DFT results

Task: estimate the the study of doping limits (r²SCAN, against HSE06's band edges) result for LiCuP2S6 (space group #84).
Answer: p-type doping limit above the VBM 0.08 eV and upper limit of the Fermi level under n-type doping, measured down from the CBM 1.28 eV

Task: estimate the the study of doping limits (r²SCAN, against HSE06's band edges) result for LiCu3HfS4 (space group P-43m).
Answer: p-type doping limit above the VBM 0.41 eV and upper limit of the Fermi level under n-type doping, measured down from the CBM 1.59 eV

Q: What does the study of doping limits (r²SCAN, against HSE06's band edges) give for LiBaAs (space group P63/mmc)?
A: The p-type doping limit above the VBM is -0.41 eV and the upper limit of the Fermi level under n-type doping, measured down from the CBM is -0.25 eV.

Task: estimate the the study of doping limits (r²SCAN+rVV10, against HSE06's band edges) result for CuPS2 (space group C2/c).
Answer: p-type doping limit above the VBM -0.74 eV and upper limit of the Fermi level under n-type doping, measured down from the CBM 0.97 eV

Task: estimate the the study of doping limits (r²SCAN+rVV10, against HSE06's band edges) result for Na2Hg2CdS4 (space group #60).
Answer: p-type doping limit above the VBM 0.57 eV, upper limit of the Fermi level under n-type doping, measured down from the CBM 0.87 eV and lower of the n-type and p-type doping limits 0.57 eV

Q: What does the study of doping limits (r²SCAN, against HSE06's band edges) give for chalcopyrite MgSiP2?
A: The p-type doping limit above the VBM is 0.29 eV, the upper limit of the Fermi level under n-type doping, measured down from the CBM is -0.44 eV and the lower of the n-type and p-type doping limits is -0.44 eV.

Task: estimate the the study of doping limits (r²SCAN+rVV10, against HSE06's band edges) result for MgGe3Se6 (space group #146).
Answer: p-type doping limit above the VBM 0.65 eV and upper limit of the Fermi level under n-type doping, measured down from the CBM -0.47 eV

Task: estimate the the study of doping limits (r²SCAN, against HSE06's band edges) result for geikielite (MgTiO3) (space group #148).
Answer: p-type doping limit above the VBM 2.07 eV and upper limit of the Fermi level under n-type doping, measured down from the CBM 0.32 eV

Q: What does the study of doping limits (r²SCAN+rVV10, against HSE06's band edges) give for In9AlSb2As8 (space group P-4)?
A: The p-type doping limit above the VBM is -0.43 eV and the upper limit of the Fermi level under n-type doping, measured down from the CBM is -0.94 eV.

Task: estimate the the study of doping limits (r²SCAN, against HSE06's band edges) result for WBeSi10C12 (space group #111).
Answer: p-type doping limit above the VBM 1.55 eV, upper limit of the Fermi level under n-type doping, measured down from the CBM 1.00 eV and lower of the n-type and p-type doping limits 1.00 eV

Task: estimate the the study of doping limits (r²SCAN, against HSE06's band edges) result for Ca2AgO2Cl (space group #166).
Answer: p-type doping limit above the VBM 0.24 eV and upper limit of the Fermi level under n-type doping, measured down from the CBM 2.09 eV

Q: What does the study of doping limits (r²SCAN, against HSE06's band edges) give for NaSrCaNF2 (space group #156)?
A: The p-type doping limit above the VBM is 0.81 eV, the upper limit of the Fermi level under n-type doping, measured down from the CBM is 0.61 eV and the lower of the n-type and p-type doping limits is 0.61 eV.